| crystal | symmetry | system | theory | remark | defect formation energy [eV] | experiment |
|---|---|---|---|---|---|---|
| Y2AuCuSb4 | P-4m2, tetragonal | neutral Au antisite on the Sb site (Au_Sb) (site 3 of 3), 32-atom cell, from the pure elements | DFT-PBEsol | - | 0.70 | - |
| YScSi2O7 | C2, monoclinic | neutral O vacancy (V_O) (site 2 of 4), 33-atom cell, from the pure elements | DFT (r2SCAN) | - | 6.45 | - |
| rock-salt yttrium monoantimonide | - | neutral Y vacancy (V_Y), 32-atom cell, Y-rich | DFT-PBEsol | - | 4.77 | - |
| hcp aluminium | - | neutral lattice vacancy (V_Al), 36-atom cell, from the pure elements | DFT-PBEsol | - | 0.82 | Al (fcc, Fm-3m): vacancy formation energy 0.66 eV (monovacancy, quenching) |
| ZrMoN2 | P-6, hexagonal | neutral Zr vacancy (V_Zr) (3-fold site), 36-atom cell, from the pure elements | DFT-PBE | - | 4.22 | - |
| ordered Hg0.75Zn0.25Se0.5Te0.5 | P1, triclinic | neutral Hg vacancy (V_Hg) (next to 1 Se and 3 Te), 32-atom cell, from the pure elements | WC | doubtful: it includes the strain energy of another functional's geometry | 1.54 | - |
| Cd4S3Se | Pmm2 | neutral Se vacancy, 32-atom cell, from the pure elements | PET-OMat-S (machine-learned potential) | - | 2.59 | - |
| ordered AlAs0.5Sb0.5 | R3m, rhombohedral | neutral Sb antisite on the Al site (Sb_Al) (next to 1 As and 3 Sb), 28-atom cell, from the pure elements | DFT-PBE | - | 1.98 | - |